With HISS, we obtain for a Vac_Ga^0 center (site 2 of 3) in Y2PtGa8 (No. 123) (33-atom cell) a density of states within about 0.4 eV of the Fermi level of 0.282 states/eV per atom.